DFT results

At the r2SCAN+rVV10 level, Al4Ge3Se4Si [Pm] shows a crystal density of 3.87 g/cm^3, an energy above the convex hull of competing phases of 12 meV per atom and an atomisation energy per atom of 4.14 eV atom⁻¹.
At the r2SCAN+rVV10 level, Bi3CuSn2 [P4/mmm] shows a crystal density of 9.66 g/cm^3, an energy above the convex hull of competing phases of 267 meV per atom, an atomisation energy per atom of 2.86 eV atom⁻¹ and a DOS(E_F) of 0.45 per eV per atom.
At the r2SCAN+U level, BiCrO4 [I41md] shows a crystal density of 7.59 g/cm^3 and an energy above the convex hull of competing phases of 134 meV per atom.
At the r2SCAN level, N4WY2 [I4/mmm] shows a crystal density of 7.58 g/cm^3, an energy above the convex hull of competing phases of 137 meV per atom, an atomisation energy per atom of 6.35 eV atom⁻¹ and a DOS(E_F) of 0.09 per eV per atom.
According to r2SCAN+rVV10, calcium metavanadate [C2/m] has a crystal density of 3.65 g/cm^3, an energy above the convex hull of competing phases of 8 meV per atom and an atomisation energy per atom of 6.08 eV atom⁻¹.
At the r2SCAN+rVV10 level, Co2FeRuS5 [I-4] shows a crystal density of 5.14 g/cm^3 and a DOS(E_F) of 0.31 per eV per atom.
According to r2SCAN+rVV10, O6Sc2SnTi [P-31c] has a crystal density of 3.61 g/cm^3, an energy above the convex hull of competing phases of 45 meV per atom and an atomisation energy per atom of 6.61 eV atom⁻¹.
At the r2SCAN level, Al4CoFe3 [P4/mmm] shows a crystal density of 5.66 g/cm^3, an energy above the convex hull of competing phases of 43 meV per atom, an atomisation energy per atom of 4.41 eV atom⁻¹ and a DOS(E_F) of 0.22 per eV per atom.
At the r2SCAN level, Co13Cu5Y6 [R-3m] shows a crystal density of 7.54 g/cm^3, an energy above the convex hull of competing phases of 30 meV per atom, an atomisation energy per atom of 4.53 eV atom⁻¹ and a DOS(E_F) of 0.47 per eV per atom.
According to r2SCAN+U, CaNiO4Sc [P-1] has a crystal density of 4.55 g/cm^3, an energy above the convex hull of competing phases of 29 meV per atom and a DOS(E_F) of 0.06 per eV per atom.
At the r2SCAN level, CoFe3Lu2Si4 [P4/nmm] shows a crystal density of 7.79 g/cm^3, an energy above the convex hull of competing phases of 2 meV per atom, an atomisation energy per atom of 5.21 eV atom⁻¹ and a DOS(E_F) of 0.32 per eV per atom.
At the r2SCAN level, MnRuCu3As [P21/m] shows a crystal density of 8.81 g/cm^3, an energy above the convex hull of competing phases of 74 meV per atom, an atomisation energy per atom of 4.13 eV atom⁻¹ and a DOS(E_F) of 0.29 per eV per atom.
At the r2SCAN level, Ba3Cu2Se4Sr [P6322] shows a crystal density of 5.36 g/cm^3, an energy above the convex hull of competing phases of 370 meV per atom and an atomisation energy per atom of 4.12 eV atom⁻¹.
According to r2SCAN+U, F6TiY [P-1] has a crystal density of 3.01 g/cm^3 and an energy above the convex hull of competing phases of 56 meV per atom.
According to r2SCAN+U, CaFe3O12Ti4 [Im-3] has a crystal density of 4.69 g/cm^3 and an energy above the convex hull of competing phases of 29 meV per atom.
At the r2SCAN+rVV10 level, BiO6RhRu [P1] shows a crystal density of 8.06 g/cm^3, an energy above the convex hull of competing phases of 66 meV per atom, an atomisation energy per atom of 4.68 eV atom⁻¹ and a DOS(E_F) of 0.15 per eV per atom.
According to PBEsol, AuCoV [P4/nmm] has a crystal density of 12.73 g/cm^3, an energy above the convex hull of competing phases of 73 meV per atom and a DOS(E_F) of 0.78 per eV per atom.
According to r2SCAN, CHfZr2 [Cm] has a crystal density of 8.44 g/cm^3, an energy above the convex hull of competing phases of 18 meV per atom, an atomisation energy per atom of 6.90 eV atom⁻¹ and a DOS(E_F) of 0.47 per eV per atom.
According to r2SCAN, Ga2SiN3 [P-3m1] has a crystal density of 5.00 g/cm^3, an energy above the convex hull of competing phases of 164 meV per atom and an atomisation energy per atom of 4.82 eV atom⁻¹.
At the r2SCAN level, Nb3Ag5 [P-1] shows a crystal density of 9.67 g/cm^3, an energy above the convex hull of competing phases of 21 meV per atom, an atomisation energy per atom of 4.18 eV atom⁻¹ and a DOS(E_F) of 0.65 per eV per atom.
According to r2SCAN+rVV10, Fe2P4PdRu [P63/mmc] has a crystal density of 6.98 g/cm^3, an energy above the convex hull of competing phases of 393 meV per atom, an atomisation energy per atom of 4.56 eV atom⁻¹ and a DOS(E_F) of 0.44 per eV per atom.
According to r2SCAN+rVV10, Cs6Te2S [I4/mmm] has a crystal density of 3.78 g/cm^3, an energy above the convex hull of competing phases of 33 meV per atom and an atomisation energy per atom of 2.65 eV atom⁻¹.
According to r2SCAN, BNb4 [Pmmm] has a crystal density of 8.27 g/cm^3, an energy above the convex hull of competing phases of 64 meV per atom, an atomisation energy per atom of 6.68 eV atom⁻¹ and a DOS(E_F) of 0.93 per eV per atom.
At the r2SCAN+rVV10 level, AsBrTe [F-43m] shows a crystal density of 5.28 g/cm^3, an energy above the convex hull of competing phases of 41 meV per atom and an atomisation energy per atom of 2.56 eV atom⁻¹.